Ta5Ti2Ru7 (space group P4/mmm), +0.75% biaxial strain in the (001) plane by PET-OMat-S (machine-learned potential) => energy relative to the unstrained cell 1.456 meV/atom, mean in-plane stress, positive in tension 1.952 GPa
ordered Mg0.5Zn0.5O (space group #156), +2% (0001) biaxial strain, out-of-plane dimension fixed by MACE-MPA-0 (machine-learned potential) => energy relative to the unstrained cell 8.776 meV/atom, mean in-plane stress, positive in tension 5.383 GPa
LiNbO3-type manganese metastannate, biaxial ε_∥ = -2%, (0001) plane by PBEsol => energy relative to the unstrained cell 8.909 meV/atom, mean in-plane stress, positive in tension -6.088 GPa
rutile tin(IV) oxide, biaxial ε_∥ = +2%, (001) plane by MACE-MPA-0 (machine-learned potential) => energy relative to the unstrained cell 7.907 meV/atom, mean in-plane stress, positive in tension 4.912 GPa